First-principles data

Q: What does WC give for a (0001) film of Ti3Pb (about 10 Å thick, with Al for the outermost Pb)?
A: The total magnetic moment per atom is 0.3 Bohr magnetons per atom.

Q: What does GGA-PBE give for rhombohedral KTiS2 (#166)?
A: The total magnetic moment per atom is 0.2 Bohr magnetons per atom.

Task: estimate the PW91 result for tetragonal EuPd2Si2 (#139).
Answer: total magnetic moment per atom 1.4 Bohr magnetons per atom

Q: What does rev-vdW-DF2 give for a sheet of CoNiBr4 (P2/m) (1 layer)?
A: The total magnetic moment per atom is 0.8 Bohr magnetons per atom.

Q: What does r2SCAN+rVV10 give for the (110) surface plane of orthorhombic NaFeF3 (#63) (slab thickness = 12.1 Å)?
A: The total magnetic moment per atom is 0.8 Bohr magnetons per atom.

Task: estimate the GGA-PBE result for the (100) surface plane of tetragonal LaMnAs (#129) (slab thickness = 4.0 Å).
Answer: total magnetic moment per atom 0.3 Bohr magnetons per atom

Task: estimate the RPBE result for orthorhombic Ba2FeNbO6 (#25) (remark: not the ground state).
Answer: total magnetic moment per atom 0.4 Bohr magnetons per atom

Task: estimate the revPBE result for rhombohedral VCrTe3 (#148).
Answer: total magnetic moment per atom 1.0 Bohr magnetons per atom

Task: estimate the GGA-PBEsol result for rhombohedral KGdO2 (#166).
Answer: total magnetic moment per atom 1.8 Bohr magnetons per atom

Q: What does HSEsol give for orthorhombic MnFeSSe (#25)?
A: The total magnetic moment per atom is 1.7 Bohr magnetons per atom.

Task: estimate the GGA-PBE result for Heusler TiCo2Sn (#225).
Answer: total magnetic moment per atom 0.5 Bohr magnetons per atom
In the lab, TiCo2Sn (Fm-3m) shows a saturation moment per atom of 0.482 μB (at 4.2 or 5 K).

Task: estimate the WC result for rhombohedral CoAg (#166).
Answer: total magnetic moment per atom 0.8 Bohr magnetons per atom

Task: estimate the GGA-PBE result for the (110) surface plane of tetragonal FeCoPtNi (#99) (slab thickness = 3.7 Å).
Answer: total magnetic moment per atom 1.5 Bohr magnetons per atom

Q: What does GGA-PBE give for the (001) surface plane of Ni (slab thickness = 10.6 Å) (remark: doubtful)?
A: The total magnetic moment per atom is 0.7 Bohr magnetons per atom.

Task: estimate the DFT-LDA result for the (010) surface of FeNiB (Ima2) (10.0 Å film).
Answer: total magnetic moment per atom 0.7 Bohr magnetons per atom

Task: estimate the PW91 result for the (100) surface of BaCuCoAs2 (I-4m2) (8.3 Å film).
Answer: total magnetic moment per atom 0.2 Bohr magnetons per atom

Q: What does GGA-PBEsol give for monoclinic Mn2Au5 (#12)?
A: The total magnetic moment per atom is 1.2 Bohr magnetons per atom.

Q: What does HSE06 hybrid DFT give for monoclinic TaNbTiVO8 (#8)?
A: The total magnetic moment per atom is 0.2 Bohr magnetons per atom.

Task: estimate the r2SCAN meta-GGA result for the (100) surface of Fe2Co5 (C2/m) (11.8 Å film).
Answer: total magnetic moment per atom 2.2 Bohr magnetons per atom

Task: estimate the DFT-LDA result for the (100) surface plane of orthorhombic Fe3PtNi2 (#65) (slab thickness = 3.7 Å).
Answer: total magnetic moment per atom 1.8 Bohr magnetons per atom

Task: estimate the GGA-PBE result for monoclinic IrCo2 (#15).
Answer: total magnetic moment per atom 1.1 Bohr magnetons per atom

Q: What does r2SCAN+D3(BJ)-ATM give for the (100) surface plane of tetragonal TiVO4 (#113) (slab thickness = 9.1 Å)?
A: The total magnetic moment per atom is 0.2 Bohr magnetons per atom.

Task: estimate the LDA+U result for tetragonal DyMn2Si2 (#139).
Answer: total magnetic moment per atom 1.5 Bohr magnetons per atom
Measurements on it find a saturation moment per atom of 1.31 μB (ThCr2Si2 type, powder, 4.2 K, at 20 kOe, Faraday method).

Q: What does DFT-LDA give for the (010) surface plane of orthorhombic Ir5CoAl6 (#65) (slab thickness = 12.7 Å)?
A: The total magnetic moment per atom is 0.0 Bohr magnetons per atom.

Q: What does optB86b-vdW give for monoclinic Co4Pd3 (#12)?
A: The total magnetic moment per atom is 1.1 Bohr magnetons per atom.

Task: estimate the DFT-LDA result for a nanosheet of rhombohedral MnPSe3 (#148) (1L nanosheet) (remark: not the ground state).
Answer: total magnetic moment per atom 0.9 Bohr magnetons per atom

Task: estimate the GGA-PBEsol result for the (001) surface plane of cubic V4GaS8 (slab thickness = 9.8 Å).
Answer: total magnetic moment per atom 0.4 Bohr magnetons per atom

Q: What does HSE06 hybrid DFT give for the (001) surface plane of α-Sr2VO4 (slab thickness = 6.3 Å)?
A: The total magnetic moment per atom is 0.1 Bohr magnetons per atom.

Q: What does DFT-LDA give for a film with its surfaces parallel to the (110) planes of MgO (roughly 8 Å in thickness, outermost Mg sites occupied by Ni)?
A: The total magnetic moment per atom is 0.1 Bohr magnetons per atom.

Q: What does GGA-PBEsol give for the (11-20) surface plane of trigonal RuCo3Ni2 (#156) (slab thickness = 5.1 Å)?
A: The total magnetic moment per atom is 1.1 Bohr magnetons per atom.

Task: estimate the WC result for the (0001) surface plane of rhombohedral Sm (#166) (slab thickness = 6.1 Å) (remark: doubtful).
Answer: total magnetic moment per atom 6.5 Bohr magnetons per atom

Task: estimate the vdW-DF-cx result for the (010) surface plane of orthorhombic Fe5CoNi2 (#35) (slab thickness = 5.8 Å).
Answer: total magnetic moment per atom 2.1 Bohr magnetons per atom